Computed values

Hf3Te2 (I4/mmm), r2SCAN structure / DFT-PBEsol (remark: without dispersion, so weakly bound layers or chains may lie too far apart) / mean Fermi velocity 4.60 ×10⁵ m/s
P21/c monoclinic phase of ZrO2 with Al dopants at 6.25% of cation sites and charge-neutralizing O vacancies at 1.56% of sites, on a (001) polar-phase template at -3% epitaxial strain, in its own energetically favored orientation, one Zr30Al2O63 quasirandom configuration / r²SCAN+rVV10 / volume per cation site 33.50 Å³ / mean in-plane stress (positive if tensile) -12.1 GPa
Cu2O (Pn-3m), Mo on Cu's site / r²SCAN with HSE06 band edges (remark: spin-orbit coupling matters here, and is left out; less sure for a partly filled d or f shell) / transition level above valence band (+1/0) 1.03 eV / transition level below conduction band (+1/0) 1.00 eV / transition level above valence band (0/-1) 1.74 eV / transition level below conduction band (0/-1) 0.30 eV
P42/nmc-phase Hf0.5Zr0.5O2 (tetragonal), on a (011) polar-phase template at +1% epitaxial strain, in its own energetically favored orientation, one Hf16Zr16O64 quasirandom configuration / DFT-PBEsol (remark: not checked against measurements) / mean optical permittivity 5.32